First-principles data

Within MACE-MPA-0 (machine-learned potential), the Hf-Ga-Al compound HfGaAl (space group P4/nmm) is found to have a shear modulus (Hill average) of 61.96 GPa, a Young's modulus (Hill average) of 156.6 GPa, an elastic constant C11 of 188.0 GPa, an elastic constant C12 of 110.9 GPa, an elastic constant C13 of 45.84 GPa and an elastic constant C33 of 213.6 GPa.
TaIrCuAl (space group F-43m) was studied in DFT-PBEsol, where its shear modulus (Hill average) equals 32.92 GPa, its Young's modulus (Hill average) equals 94.16 GPa, its elastic constant C11 equals 229.4 GPa, its elastic constant C12 equals 222.7 GPa, its elastic constant C44 equals 94.13 GPa and its Poisson's ratio (Hill average) equals 0.430.